Crystal  Space group  Case  Theory  Remark  Result
MgCd3Se3Te  P3m1  -  r2SCAN meta-GGA  -  a-axis length 4.389 Å; unit cell dimension c 14.31 Å
WV3SeTe7  Cm  O_i^0 center, 36-atom supercell, elemental reference states  r2SCAN meta-GGA  doubtful: it includes the strain energy of another functional's geometry  formation energy -1.39 eV
Nb6RuIn  Pm-3  Cu substituting for Ru, 1 in 4  r2SCAN meta-GGA  -  energy of substitution 1.58 eV
Ga2V2O7  C2/m  (010) surface, 8.5 Å film  DFT-LDA  -  net spin moment 0.18 Bohr magnetons per atom